crystal  space group  theory  remark  energy of mixing from MgLaNO and MgLaNS in the Pmc21 structure [meV/atom]
Mg2La2N2SO  Pm  MACE-MPA-0 (machine-learned potential)  doubtful: the cell and its end members may not have kept one structure  64.05